Calculated properties

RPBE//rev-vdW-DF2 gives the dissociation of adsorbed Rh(CH2CHCH2)3 into adsorbed Rh(CH2CHCH2)2(CH2CHCH) and H on CO-precovered Rh(211) (7.3 CO per nm²) (in-plane cell area 1.78 nm²) (remark: an adsorbed state may be short-lived; the barrier may be too high, as the path starts above the reactants' lowest state; the reactant is unbound in this method, so this means little) an activation energy (Ea) relative to the adsorbed reactant state of 1.23 eV.

optB88-vdW//rev-vdW-DF2 gives the reaction IrCp(CO)2* → Ir(cyclo[CCHCHCHCH])(CO)2* + H* on Ir(211) precovered with 7.7 NH per nm² (in-plane cell area 1.82 nm²) (remark: the same calculation in rev-vdW-DF2 missed its lab check on clean surfaces' barriers) an activation energy (Ea) relative to the adsorbed reactant state of 0.88 eV, an Ea,app (from the gas-phase reactant) of -1.86 eV and a transition-state energy relative to that on the clean surface, both referenced to the gas phase of 2.17 eV.

optB88-vdW//rev-vdW-DF2 predicts that the reaction Ru(CH2CHCHCH2)(PhEt)* → Ru(PhEt)* + CH2CHCHCH2* on Ru(0001) precovered with 5.0 O per nm² (1.59 nm² cell, PhEt: ethylbenzene) (remark: the same calculation in rev-vdW-DF2 missed its lab check on clean surfaces' barriers; a pose with a barely broken bond is lower; an adsorbed state may be short-lived; the barrier may be far too high, as the path may not begin at the reactant's lowest pose; DFT didn't follow the whole path) has an activation energy (Ea) relative to the adsorbed reactant state of 0.96 eV.